DFT results

In3GaPSb3 in R3m, neutral Ga self-interstitial (Ga(i)), 32-atom cell, chemical potentials of the pure elements / PET-MAD-S 1.6 (machine-learned potential) / defect formation enthalpy ΔHf 1.53 eV